Calculated properties

r2SCAN run on CaAgSi3 in #107 finished: average DOS within approximately ±0.2 eV of the Fermi level = 0.204 states/eV per atom, direction-averaged Drude plasma frequency = 5.682 eV, bare in-plane plasma frequency ωp,ab = 6.732 eV, c-axis Drude plasma frequency = 2.492 eV, mean ρ0 × λ over crystal directions = 17.25 10⁻¹⁶ Ω m², basal-plane resistivity scaling figure of merit (ρ0λ) = 12.72 10⁻¹⁶ Ω m²
HSE06 run on Ru6ZnSi in #123 finished: average DOS within approximately ±0.2 eV of the Fermi level = 0.706 states/eV per atom, shear modulus (VRH average) = 107.2 GPa, isotropic Young's modulus in the Voigt–Reuss–Hill (VRH) scheme = 286.5 GPa, C11 = 409.5 GPa, C12 = 259.0 GPa, C13 = 219.5 GPa
r2SCAN+SOC run on TiAgCu4 in #216 finished: average DOS within approximately ±0.2 eV of the Fermi level = 0.658 states/eV per atom
MS1 run on MgIrRhAl in #216 finished: average DOS within approximately ±0.2 eV of the Fermi level = 0.246 states/eV per atom, mean Fermi velocity ⟨vF⟩ = 10.05 10⁵ m/s, direction-averaged Drude plasma frequency = 6.816 eV, mean ρ0 × λ over crystal directions = 10.58 10⁻¹⁶ Ω m²